Simulation summary

According to PBE0-D3(BJ), the gas-phase reaction SiH2(NMe2)2 → SiH(NMe2)2 + H has a r(Si-H), leaving ligand, reactant geometry of 1.493 Å, a total Wiberg-Mayer bond order to the dissociating ligand of 0.88, a relaxed force constant of the cleaved bond, before cleavage of 268 N/m, a sum of Bader atomic charges over the leaving ligand in the reactant of -0.69 e and a vertical electronic dissociation energy (unrelaxed fragments) of 385 kJ/mol.